crystal	space group	method	wavelength (dip in reflectance) [nm]	reflectance (dip in reflectance) [%]
Na2Au3TlAs2 (sodium gold thallium arsenide)	R-3m, rhombohedral	r2SCAN meta-GGA	520	42
La-Mg-Ga compound LaMg2Ga6	Immm, orthorhombic	r2SCAN meta-GGA	470	59
Fe-Pd compound Fe15Pd	Pm-3m, cubic	r2SCAN meta-GGA	440	49
CuAg2SbTe4	I-42m, tetragonal	r2SCAN+rVV10	630	29
Y-Au-Al compound Y3Au2Al9	Immm, orthorhombic	r2SCAN meta-GGA	660	57
Ag2InSiTe4	Fmm2	r2SCAN+rVV10	650	26
Nb4CoP (niobium cobalt phosphide)	P4/mcc, tetragonal	r2SCAN meta-GGA	400	53
Hf3Ru3SiP2	P-62m	r2SCAN meta-GGA	740	47
Sc-Rh-Pd-Zn compound Sc4Rh2PdZn	R-3m, rhombohedral	r2SCAN meta-GGA	470	29
Rh4GaSi3 (rhodium gallium silicide)	R3, rhombohedral	r2SCAN meta-GGA	650	40
Sc4ZnN2S	P-6m2, hexagonal	r2SCAN meta-GGA	580	28
La-Mg-Ag compound La6Mg5Ag	Cmmm, orthorhombic	r2SCAN meta-GGA	530	54
Ba4Pt2I (barium platinum iodide)	R-3m, rhombohedral	r2SCAN+rVV10	460	12
La-Pt-Ga compound La2PtGa8	P4/mmm, tetragonal	r2SCAN meta-GGA	670	63
Sr3Pd4Sn2As2 (strontium palladium tin arsenide)	P-3m1, trigonal	r2SCAN meta-GGA	530	38
SrLaMn2O6 (strontium lanthanum manganese oxide)	I-42m, tetragonal	r2SCAN+U	480	7
DyCuAs2	P4/nmm	r2SCAN meta-GGA	480	38
ThCr2Si2-type Ni2KSe2	I4/mmm, tetragonal	r2SCAN meta-GGA	420	8
Ca-Ag-Zn-Ga compound CaAg4ZnGa2	R-3m, rhombohedral	r2SCAN meta-GGA	440	59
Ag3Zn3Al2	C2/m	r2SCAN meta-GGA	620	69
Zr3Ni20B6	Fm-3m	r2SCAN meta-GGA	400	48
L21 SnHfRu2	-	r2SCAN meta-GGA	480	41
Zr2RuAu	P4/mmm	r2SCAN meta-GGA	440	42
PdLa4Se2S	P2/m, monoclinic	r2SCAN+rVV10	480	22